First-principles data

1. the reaction N2H4* + Cl* → NH2NH* + HCl* on Rh(111) precovered with 6.0 Cl per nm², 1.01 nm² cell: rev-vdW-DF2 (remark: not checked against measurements) energy of reaction with all species adsorbed separately 0.88 eV
2. GaAl7N8 (space group Cm, monoclinic), interstitial C (C_i), ordered compound, μi set to the pure elements: DFT-HSE06 (remark: a lower state may be missing; not checked against measurements) defect formation enthalpy with the Fermi energy at midgap 6.47 eV, ground-state defect charge for EF − EV = Eg/2 1 e, energy of formation for net charge +4 with the electron chemical potential at the VBM 0.18 eV, energy of formation for net charge +2 with the electron chemical potential at the VBM 1.86 eV, energy of formation for net charge +1 with the electron chemical potential at the VBM 3.85 eV, energy of formation for net charge 0 with the electron chemical potential at the VBM 6.68 eV
3. C (space group Fd-3m), As on C's site next to interstitial C, charge -1: DFT-r2SCAN (remark: such values missed their lab check) initial-state shift in C 1s core-electron binding energy (ΔCEBE) from its perfect-crystal value, for a single atom 2.6 Å from the defect center -2.03 eV, initial-state shift in C 1s core-electron binding energy (ΔCEBE) from its perfect-crystal value, for a single atom 2.9 Å from the defect center -1.55 eV, initial-state chemical shift of the C 1s binding energy with respect to the defect-free host, averaged over 2 atoms located 3.0 Å from the center of the defect -0.96 eV, initial-state chemical shift of the C 1s binding energy with respect to the defect-free host, averaged over 2 atoms located 3.1 Å from the center of the defect -1.12 eV
4. reaction MoI2* + H* → MoI* + HI* on the Mo(110) surface: optB88-vdW//rev-vdW-DF2 (remark: the same calculation in rev-vdW-DF2 missed its lab check; a bond is so stretched that an adsorbate may be little more than its pieces; no saddle, and the path may rise further; the top lies below the separated reactants or products) energy barrier of the proposed pathway from the isolated adsorbed reactants 1.78 eV
5. interstitial H in amorphous In-Zn oxide (In:Zn = 2:1), 168-atom sample no. 1, Fermi level at the conduction band minimum, against ½H2: DD-PBE0 (remark: a learned potential made the glass; not checked against measurements; includes a lasting rearrangement of the glass) minimum E_form over sites (q = -1, hydroxyl next to 2 trapped electrons) -0.56 eV
6. SiBr2I2(a) → SiBrI2(a) + Br(a) on the Si-terminated (111) face of TiSi2, Strukturbericht C54: optB88-vdW//rev-vdW-DF2 (remark: not checked against measurements) energy of reaction with all species adsorbed separately -1.04 eV
7. non-crystalline Al2O3 carrying 7.2 OH per nm² of surface, C atom (in CO2; bonded to 2 O, and to O of the surface) of reacted CO2 (turned into CHO3 (with OH from the slab, on Al)), θ = 0.90 nm⁻²: r2SCAN ΔSCF on r2SCAN+rVV10 geometries (remark: not checked against measurements; one small patch, and a learned potential made the glass; the surface is metastable, as it has a lower form; other products may be lower; less sure, as electrons probably drifted into a level that the hole pulls down) C 1s BE shift from C with 2 bonded O neighbors in CO2 vapor -2.14 eV, electronic relaxation part of the carbon 1s XPS shift, referenced to C attached to 2 O in CO2 vapour -2.11 eV
8. beta-Si3N4 (space group P63/m), Hf on Si's site next to P on Si's site, charge -3, C1 symmetry: DFT-r2SCAN (remark: further local modes may be missing) interatomic distance d_P–N from the defect P, averaged over 2 adjacent N atoms 1.841 Å, net integrated spin magnetization 0 Bohr magnetons
9. gaseous 1-methoxy-2-methyl-2-propanol (Hmmp), O atom (bonded to H and C), gas phase, single molecule: HSE06 ΔSCF on r2SCAN+rVV10 geometries O 1s binding energy (referenced to the vacuum level, calibrated to one measured line) 538.04 eV, O 1s BE shift from O with 2 bonded H neighbors in H2O vapor -1.86 eV
10. SiMe3(NEt2) adsorbed on Ru(0001), with a quarter layer of O in hcp hollows (2×2), molecular adsorbate, areal density 0.99 nm⁻²: r2SCAN+rVV10 slab deformation energy 0.03 eV, adsorbate strain energy (distortion/interaction analysis) 0.16 eV, interaction term of the adsorption energy, with adsorbate and surface in their deformed geometries -1.54 eV, non-local dispersion part of the adsorption energy -0.82 eV
11. amorphous SiO2 with a surface Si-CH3 density of 4.1 nm⁻², etch step (*O)3Si(CH3) + HF(g) → (*O)2SiF(CH3) + *OH (HF breaking the Si-O back bond), Si center with bond distances of 1.62, 1.64 and 1.67 Å to O and 1.85 Å to C before reaction, 1.62 Å bond cleaved, 1.45 nm² simulation cell: r2SCAN+rVV10 (remark: may include the release of crowding strain; one patch of a glass that a learned potential made; one site of one small amorphous model) ZPE correction to ΔE_rxn (product relative to separated reactants) 0.07 eV
12. gas-phase reaction Ge(NMe2)4 → Ge(NMe2)3 + NMe2: ωB97M-V//PBE0-D3(BJ) (remark: not checked against measurements) bond dissociation enthalpy (BDE) at 298 K 305.3 kJ mol⁻¹, G(products) − G(reactants) at 298 K and 1 bar 242 kJ mol⁻¹, G(products) − G(reactants) at 500 K and 1 bar 198 kJ mol⁻¹, G(products) − G(reactants) at 700 K and 1 bar 155 kJ mol⁻¹
13. a shorted capacitor of tetragonal (P4mm) BaTiO3 (001) between Rh(001) electrodes, 17 cation planes thick, ending in TiO2, fcc Rh strained to fit the film, abrupt single-domain model: r2SCAN+rVV10 (remark: not checked against measurements) εzz at the film center (relative to bulk at the same in-plane lattice) -0.7 %, average out-of-plane polar cation–anion displacement in the bulk 0.14 Å
14. AlN(10-10) with 1 ML of NH2 on Al and 1 ML of H on N (1 ML = one per top-layer atom of that element), surface N atom (bonded to 3 H and Al; donating an H bond to N, donating an H bond to S; 0.1 Å above the adsorbate-free surface's top heavy atom) beside reacted H2S (split into SH (with no bond to the surface) and H (on N)), θ = 1.08 nm⁻²: PBEsol ΔSCF on r2SCAN+rVV10 geometries (remark: its lab check passed, but had no case like this; other products may be lower) N 1s core-level binding energy (CLBE, from the surface's pre-adsorption vacuum level, aligned to one measured peak) 403.70 eV, N 1s relative binding energy (substrate line set to zero) 2.76 eV
15. aqueous-phase Si-Si bond-breaking reaction of OH⁻ with the Si(OH)-Si dimer of a nine-atom Si(100) cage saturated with hydrogen (a cluster model of silicon), explicit solvation by 3 extra waters, 1 molar etchant, direct channel, not via an adduct: PBE0-D3(BJ)/SMD//B3LYP-D4 (remark: this method missed its lab check; the change with temperature is unreliable; a lower path may exist) log10 of the per-bond transition state theory rate in s⁻¹ at 80 °C in 1 M etchant 2.0
16. baddeleyite (zirconium dioxide), migration of the C_O–V_O pair, path: the lowest for long-range travel along one line, charge 0: DFT-HSE06 (remark: not checked against measurements) diffusion barrier 2.56 eV, ΔVm (> 0 if the migration barrier rises under compression) 10.5 Å³, dE_m/dε for in-plane biaxial strain, (001) plane (ε > 0 in tension) 99 meV/%, slope of the hopping barrier versus tensile strain for uniaxial loading along [100] -202 meV/%